Calculated properties

Task: estimate the RPBE//r²SCAN+rVV10 result for the etch step (*O)2SiF2 + CH3F(g) → (*O)SiF3 + *OCH3 (CH3F breaking the Si-O back bond) on a-SiO₂ with 4.1 F atoms/nm² (reacting Si: initial d(Si-F) = 1.56, 1.58 Å, d(Si-O) = 1.60, 1.61 Å, 1.61 Å bond broken, 1.45 nm² supercell) (remark: not checked against measurements; one patch of a glass that a learned potential made; one site of one small amorphous model; the surface is metastable, as it has a lower form).
Answer: adsorption energy before reaction (negative if bound) 0.26 eV and reaction energy (from the separated reactants to the product) 0.37 eV